Formula  Symmetry  System  Method  Result
GaB₄As₃P₂  R3m, No. 160  -  GFN1-xTB (tight binding)  density of states within about 0.2 eV of the Fermi level 0.094 states/eV per atom
SnCu₄Mg₃  I4/mmm, No. 139  -  r2SCAN meta-GGA  density of states within about 0.2 eV of the Fermi level 0.240 states/eV per atom
MoZn6  Fm-3m  -  r2SCAN meta-GGA  density of states within about 0.2 eV of the Fermi level 0.609 states/eV per atom; shear modulus (Hill average) 50.98 GPa; Young's modulus (Hill average) 132.0 GPa; elastic constant C11 145.1 GPa; elastic constant C12 87.71 GPa; elastic constant C44 74.93 GPa
GaInCo₄Y₄  C2, No. 5  spins ferromagnetic  rMS-RPBEl  density of states within about 0.2 eV of the Fermi level 0.646 states/eV per atom; spin polarisation near the Fermi level 2.77 %; largest spin moment on one atom 0.688 μB
Y2Ga2Ge2N  I4/mmm  -  MS2  density of states within about 0.2 eV of the Fermi level 0.368 states/eV per atom
AlBaTe₂F  P4/mmm, No. 123  -  GGA-PBEsol  density of states within about 0.2 eV of the Fermi level 0.223 states/eV per atom; shear modulus (Hill average) 32.94 GPa; Young's modulus (Hill average) 81.85 GPa; elastic constant C11 98.19 GPa; elastic constant C12 25.00 GPa; elastic constant C13 33.53 GPa
NbPd7  Fm-3m  at 3 GPa  r2SCAN meta-GGA  density of states within about 0.2 eV of the Fermi level 0.748 states/eV per atom; shear modulus (Hill average) 79.83 GPa; Young's modulus (Hill average) 213.4 GPa; elastic constant C11 282.4 GPa; elastic constant C12 185.5 GPa; elastic constant C44 111.5 GPa
δ′-niobium mononitride  P6₃/mmc, No. 194  +3.38% shear strain between [0001] and [1-100]  GGA-PBEsol  density of states within about 0.2 eV of the Fermi level 0.210 states/eV per atom; mean Fermi velocity 4.686 10⁵ m/s; energy relative to the unstrained cell 7.876 meV/atom; shear stress 7.143 GPa